Computed values

Within r2SCAN+rVV10, CsInBr$_{3}$ (P2$_{1}$/c, no. 14) is found to have a formation energy of -1.39 eV per atom.
Within HSE06 hybrid DFT, Cu2MgSiTe4 (I-42m) is found to have a computed least direct gap of 1.64 eV.
Na2GeSeCl2 (Pmn21) was studied in HSE06 hybrid DFT, where its computed band gap equals 1.18 eV.
Cs$_{3}$BO$_{3}$ (Pbam, no. 55) was studied in HSE06 hybrid DFT, where its computed least direct gap equals 4.03 eV.
Within r2SCAN+rVV10, PbIBr (Pnma) is found to have a formation energy of -0.90 eV per atom.
Cr$_{3}$Zn$_{2}$C (P4$_{1}$32, no. 213) was studied in r2SCAN meta-GGA, where its root-mean-square Fermi velocity equals 1.81 10⁵ m/s.
Within r2SCAN+U, Li3Fe2O5 (C2/m) is found to have a volume of 8.6 Å³ per atom.
Within r2SCAN+rVV10, CaPt$_{3}$O$_{6}$ (Cmmm, no. 65) is found to have a net magnetic moment of 0.00 μB per atom.
Within PBEsol with the coupling to phonons, Rh2H3 (P-4m2) is found to have a Sommerfeld coefficient γ of 16.56 mJ/(mol K²).
antifluorite K$_{2}$O (Fm$\bar{3}$m, no. 225) was studied in an independent-particle absorption spectrum (r2SCAN, shifted to HSE06's gap), where its birefringence at 589 nm equals 0.000, its refractive index at 589 nm equals 1.75 and its computed height of the onset of absorption above the band gap equals 0.51 eV.
Ti$_{2}$Al (I4/mmm, no. 139) was studied in r2SCAN meta-GGA, where its spin polarisation of the current, negative for the minority spin equals 0.0 %, its lowest plasma frequency of any direction equals 1.68 eV, its highest plasma frequency of any direction equals 4.28 eV, its resistivity times mean free path equals 15.7 10⁻¹⁶ Ω m², its product of resistivity and mean free path along the best axis equals 11.2 10⁻¹⁶ Ω m² and its resistivity times mean free path, along the worst axis equals 76.2 10⁻¹⁶ Ω m².
GaOBr (Pca2$_{1}$, no. 29) was studied in r2SCAN+rVV10, where its volume equals 21.1 Å³ per atom.
Within PBEsol, Reuss's bound at 300 K, BaNb$_{2}$O$_{6}$ (P$\bar{3}$, no. 147) is found to have a Reuss bulk modulus at 300 K by PBEsol of 76.7 GPa.
Within r2SCAN meta-GGA, RbZnAlP$_{2}$ (Cccm, no. 66) is found to have a volume of 23.1 Å³ per atom.
PbThTe (I4/mmm, no. 139) was studied in DFT (PBEsol), where its formation energy equals -0.86 eV per atom.
Sr$_{3}$CdTa$_{2}$O$_{9}$ (P$\bar{3}$m1, no. 164) was studied in HSE06 hybrid DFT, where its computed least direct gap equals 5.28 eV.
GaGeSe (P63mc) was studied in HSE06 with spin-orbit coupling, where its computed band gap equals 1.00 eV.
Within DFT (PBEsol), La$_{2}$RuAl (Fm$\bar{3}$m, no. 225) is found to have a formation energy of -0.10 eV per atom.
Ru$_{3}$RhGe$_{4}$ (R3, no. 146) was studied in r2SCAN meta-GGA, where its computed band gap equals 0.00 eV.
Within r2SCAN meta-GGA, the (201) face of Nb$_{6}$GeSb (Pm$\bar{3}$, no. 200) is found to have a surface energy of 2.09 J/m².
Within r2SCAN+rVV10, Rb$_{2}$LiRhBr$_{6}$ (P$\bar{3}$m1, no. 164) is found to have a density of 4.38 g/cm³, an energy above competing phases of -9 meV/atom and a cohesive energy of 3.20 eV/atom.
Within r2SCAN+rVV10, CsHS (I4/m, no. 87) is found to have a formation energy of -0.97 eV per atom. When CsHS (Pm-3m) is measured, the formation enthalpy is -263.2 kJ/mol.
Rb$_{2}$SbF$_{5}$ (Cmcm, no. 63) was studied in r2SCAN, of the electrons alone, at long wavelengths, where its refractive index equals 1.524 and its birefringence equals 0.052.
Mg$_{2}$Ir$_{3}$Ge (Cmmm, no. 65) was studied in r2SCAN meta-GGA, where its net magnetic moment equals 0.00 μB per atom.